Simulation summary

V_Sb[0] (site 3 of 3) in As1 Co4 Sb3 in Pmm2 (32-atom supercell, elemental reference states) was studied in PET-OMat-S (machine-learned potential), where its defect formation energy equals 2.43 eV.